Calculated properties

HfN2Sc [P4/mmm] was studied in DFT-r2SCAN, where its cell parameter a equals 3.189 Å and its unit cell dimension c equals 4.490 Å. Within DFT-PBEsol, Fe5GeNi6 [Immm] is found to have a cell parameter a of 3.525 Å, a b-axis lattice constant of 7.090 Å, a unit cell dimension c of 10.48 Å, a D_calc of 8.930 g/cm³, an average nearest-neighbor distance ⟨d_NN⟩ of 2.450 Å and a closest atom–atom distance of 2.431 Å. Vanadium on the molybdenum site in 2H-molybdenum(IV) selenide (12.5% V) was studied in r2SCAN+D3(BJ), where its cell parameter a equals 3.308 Å, its unit cell dimension c equals 12.87 Å, its avg. dopant–NN distance (6 neighbors) equals 2.478 Å and its volume change per atom equals -0.706 %. Within DFT-r2SCAN, CoRuSi2Sr2 [P-4m2] is found to have a cell parameter a of 4.076 Å and a unit cell dimension c of 8.792 Å.